Q: What does DFT (r2SCAN) give for a Zn atom (bonded to 4 O; 3.18 Å from the defect) at interstitial H (charge -1; as H on metal; nearest metals Zn at 1.7 Å, In at 1.8 Å, Zn at 2.8 Å, In at 2.8 Å and Ga at 2.9 Å) in amorphous InGaZnO<sub>4</sub> (a-InGaZnO<sub>4</sub>) (remark: such values missed their lab check; a learned potential made the glass; usually not the lowest form at this charge)?
A: The ⁶⁷Zn quadrupole coupling C_Q (eQV_zz/h) is 12.5 MHz and the EFG asymmetry parameter η is 0.38.